Simulation summary

* NiZnAs (F-43m), Al substituting for Zn, 1 in 8: HSE06 hybrid DFT density of states within about 0.4 eV of the Fermi level 0.318 states/eV per atom
* Ta5Ti2C7 (R-3m), Sc incorporated on the Ti sublattice (Sc(Ti)), 16.7% Sc: r2SCAN meta-GGA density of states within about 0.4 eV of the Fermi level 0.270 states/eV per atom
* ZrCd3 (Pm-3m), neutral Cd on the Zr site (Cd(Zr)), 32-atom cell: GAM density of states within about 0.4 eV of the Fermi level 0.695 states/eV per atom
* TiV2 (Fd-3m), Nb incorporated on the Ti sublattice (Nb(Ti)), 1 in 8: r2SCAN meta-GGA density of states within about 0.4 eV of the Fermi level 2.038 states/eV per atom
* TiMoCoAl (F-43m), W incorporated on the Mo sublattice (W(Mo)), 1 in 8: optB86b-vdW density of states within about 0.4 eV of the Fermi level 1.202 states/eV per atom, spin polarisation near the Fermi level -2.45 %, net spin moment of the cell 21.54 μB, largest spin moment on one atom 1.284 μB
* Sc3Se (P1), neutral C interstitial, 32-atom cell: DFT-LDA density of states within about 0.4 eV of the Fermi level 1.129 states/eV per atom
* Au3Al2 (Pnma), Ag incorporated on the Au sublattice (Ag(Au)) (next to 6 Al and 4 Au), 1 in 24: r2SCAN+SOC density of states within about 0.4 eV of the Fermi level 0.226 states/eV per atom
* Ag2GaGeTe4 (I-4): optB86b-vdW density of states within about 0.4 eV of the Fermi level 0.317 states/eV per atom
* 4H-NbSe2: r2SCAN meta-GGA density of states within about 0.4 eV of the Fermi level 0.710 states/eV per atom
* CsCl-type RhIn (Pm-3m), Cd substituting for Rh, 1 in 16: WC density of states within about 0.4 eV of the Fermi level 0.539 states/eV per atom
* Hf3AlN (Cmcm), Bi incorporated on the Hf sublattice (Bi(Hf)) (15-fold site), 1 in 18: DFT (PBEsol) density of states within about 0.4 eV of the Fermi level 0.507 states/eV per atom
* ZrMo2N3 (P63/mcm), W substituting for Mo, 1 in 12: mBEEF density of states within about 0.4 eV of the Fermi level 0.449 states/eV per atom